formula, space group, system, functional, remark, result, measured
(010)-oriented orthorhombic PtNiSi2 surface, Pmc21, 5.7 Å thick layer, r²SCAN, -, average DOS within approximately ±0.2 eV of the Fermi level 0.573 states/eV per atom, -
monoclinic SnPb2CdZnSe5, Cm, -, AM05, doubtful: it includes the strain energy of another functional's geometry, mixing enthalpy with respect to Cm Pb3CdZnSe5 and Cm Sn3CdZnSe5 3.438 meV per atom, -
trigonal InAlPAs, P3m1, -, PET-OMat-S+D3(BJ) (machine-learned potential), -, isotropic shear modulus μ (Hill approximation) 31.89 GPa; polycrystalline Young's modulus (Hill) 82.64 GPa; c11 110.9 GPa; c12 50.22 GPa; c13 36.71 GPa; c33 137.8 GPa, -
cubic Na3TlTe3, Pm-3m, -, LDA, doubtful: it includes the strain energy of another functional's geometry, E_form -0.46 eV/atom, -
tetragonal V2H, I41/amd, "neutral H vacancy (Vac_H), V-rich environment, 24 atoms per supercell", PBEsol, -, formation enthalpy 0.18 eV, -
wurtzite HgTe, P63mc, "(11-20) surface, 11.5 Å film", HSE06, -, ionization potential (IP) 5.38 eV, HgTe (F-43m): ionisation energy 5.5 eV (photoelectric threshold)
monoclinic InGaO3, C2/m, "(100) surface, 12.7 Å film", HSE06@PBE, -, ionization potential (IP) 7.95 eV, -
tetragonal K2AgBiSb2, P-4m2, "substitutional Pb impurity at the Bi site (Pb_Bi), substituted fraction x = 1/4", PBEsol, -, lattice constant a 4.932 Å; length of lattice vector c 8.128 Å; average nearest-neighbor distance at the 4-coordinate dopant site 3.005 Å; ΔV_atom/V_atom -0.106 %, -